First-principles data

Compound & Symmetry & Case & Functional & Result \\
\hline
TaS2 & - & two-dimensional (2D) nanosheet & HSE & work function 5.11 eV \\
AlPS3Se & P1, No. 1 & Co substitutional on Al, site fraction 1/6 & r²SCAN & lattice constant a 5.604 Å; lattice constant b 5.703 Å; lattice constant c 5.933 Å; mean distance from the doped site to its 4 nearest neighbours 2.247 Å; change in volume per atom -0.375 % \\